DFT results

crystal; space group; theory; theoretical DD-RSH-CAM minimum direct gap minus fundamental gap [eV]
Cd3SiO5; P4/nmm; DD-RSH-CAM with spin-orbit coupling; 0.00
NbLi7O6; #146; DD-RSH-CAM with spin-orbit coupling; 0.22
cubic zirconium oxide; #225; DD-RSH-CAM with spin-orbit coupling; 0.34
ordered Mg0.25Cd0.75Te; #215; DD-RSH-CAM with spin-orbit coupling; 0.00
tungsten hexaazide; #147; DD-RSH-CAM with spin-orbit coupling; 0.02
dilithium metasilicate; #36; DD-RSH-CAM; 0.35
In4Sc2O9; #165; DD-RSH-CAM with spin-orbit coupling; 0.13
SnBa3O4; #31; DD-RSH-CAM with spin-orbit coupling; 0.64
Al5CuSe8; #216; DD-RSH-CAM with spin-orbit coupling; 0.00
XeTe2O2F10; #14; DD-RSH-CAM with spin-orbit coupling; 0.01
ordered InSe0.75S0.25; #194; DD-RSH-CAM with spin-orbit coupling; 0.00
TiSc2O5; #36; DD-RSH-CAM; 0.05
Ga2SiS; #115; DD-RSH-CAM with spin-orbit coupling; 0.03
ZrPdSn; F-43m; DD-RSH-CAM with spin-orbit coupling; 0.56
ordered Hg0.5Zn0.5O; #166; DD-RSH-CAM with spin-orbit coupling; 0.13
CaSrGe; #62; DD-RSH-CAM with spin-orbit coupling; 0.02
pyrargyrite Ag3SbS3; R3c; DD-RSH-CAM with spin-orbit coupling; 0.59
InZnAsSe; #160; DD-RSH-CAM with spin-orbit coupling; 0.00
GaCdAgTe3; #20; DD-RSH-CAM with spin-orbit coupling; 0.00
InB3O6; C2; DD-RSH-CAM with spin-orbit coupling; 0.35
In2Ga4O9; C2/m; DD-RSH-CAM with spin-orbit coupling; 0.02
Ga2Cu2Se3S; #5; DD-RSH-CAM with spin-orbit coupling; 0.00
ordered Cd0.75Zn0.25S; #215; DD-RSH-CAM with spin-orbit coupling; 0.00
ordered In0.5Al0.5Sb; #115; DD-RSH-CAM with spin-orbit coupling; 0.00
HgAg2SiSe3S; #8; DD-RSH-CAM with spin-orbit coupling; 0.13
zinc aluminate spinel; #227; DD-RSH-CAM with spin-orbit coupling; 0.00
ordered Sr0.5Ca0.5O2; #5; DD-RSH-CAM with spin-orbit coupling; 0.54
silicon(IV) oxide; #122; DD-RSH-CAM; 0.00
ordered In2Se0.5S2.5; #74; DD-RSH-CAM with spin-orbit coupling; 0.08
GaBiO3; #54; DD-RSH-CAM with spin-orbit coupling; 0.02
Ti3MgLa2Ba2O12; #166; DD-RSH-CAM with spin-orbit coupling; 0.00
HgAg2SiSeS3; #8; DD-RSH-CAM with spin-orbit coupling; 0.22